1. reaction Ru(chd)(CO)3* → Ru(cyclo[CH2CHCHCHCHCH])(CO)3* + H* on Ru(10-15) precovered with 1.2 chd per nm², 1.69 nm² cell, chd: 1,3-cyclohexadiene: r2SCAN+rVV10//rev-vdW-DF2 (remark: the same calculation in rev-vdW-DF2 missed its lab check on clean surfaces' barriers; an adsorbed state may be short-lived; no saddle, as the path falls straight to the products) barrier along the proposed path, relative to the adsorbed reactant 0.21 eV
2. [TaO(C₂H₄NO₂)₂(OH)₂]⁻(aq), pentagonal bipyramidal, singlet, ligand bound by 2 amine N and 2 carboxyl O; ligand, in any protonation state: glycinate: ωB97M-V/SMD//B3LYP-D4 with no outer waters energy of the highest occupied molecular orbital -9.999 eV, E_LUMO (possibly a diffuse state) 0.859 eV, implicit solvation energy -330.0 kJ mol⁻¹, dipole moment about the center of mass 4.09 D
3. GeAsSe in Pnna, Pd interstitial: DD-RSH-CAM (remark: a lower state may be missing; a further charge may be stable; this method missed its lab check) most positive stable charge state 2 e, lowest stable net charge 0.00 e
4. F- and NH-terminated amorphous Si₃N₄ (4.3 and 4.3 per nm², respectively), N atom (bonded to 3 H, and to Si of the surface; donating an H bond to N) of intact adsorbed NH3, surface coverage 0.86 nm⁻²: PBEsol ΔSCF on r2SCAN+rVV10 geometries (remark: not checked against measurements; one small patch, and a learned potential made the glass; the surface is metastable, as it has a lower form) N 1s CLS relative to N coordinated to 3 H in an isolated NH₃ molecule 0.61 eV
5. thermal ALD of TiSi2 on Si-terminated C49-TiSi2(021) (axes a < c < b) from Ti(CH3)2Cp2, then SiH4, doses: 10 Pa for 2 s then 100 Pa for 10 s, with 5 s purges: a mean-field microkinetic model on optB88-vdW//rev-vdW-DF2 (worse than guessing on published processes) (remark: this model missed its lab check; the model has no sink for the precursor's carbon, so any that stays limits growth; no growth of TiSi2, with solid SiC favoured; that may be false, as this functional puts deposition too far uphill) net Si growth per cycle at 400 °C 0.0059 atoms/nm², net Ti growth per cycle at 400 °C 0.00 atoms/nm²
6. gaseous Si(NMe2)3, name: tris(dimethylamido)silicon: binary-encounter-Bethe (BEB) theory on Hartree-Fock orbitals with an ωB97M-V threshold (remark: this method missed its lab check) σ_max (total electron-impact ionization) 26.3 Å²
7. 4H-SiC in P63mc, Cl on C's site next to Ti on Si's site, 4H polytype, charge +2, spin 1/2, on the quasi-cubic site of C and the quasi-cubic site of Si, about Cs symmetry, nucleus: Si with 4 C at 1.85 to 1.94 Å, 2.67 Å from the atom with the most spin, mean of 2 alike: r2SCAN on HSE06 geometries (remark: the isotropic part lacks core polarization) ²⁹Si isotropic hf coupling (Axx + Ayy + Azz)/3 -19.4 MHz, anisotropic ²⁹Si hyperfine constant b (A∥ = a + 2b) -1.14 MHz
8. one additional O atom incorporated in an amorphous Cu₅₀Ta₅₀ matrix, single model cell, deepest site, distances to Ta of 2.12, 2.15, 2.17, 2.24, 2.25, 2.31 Å: r²SCAN (remark: a learned potential made the glass) Bader effective charge of O -1.39 e, approximate partial volume of O 4.1 Å^3, displacement of the most displaced host atom (Ta) 0.23 Å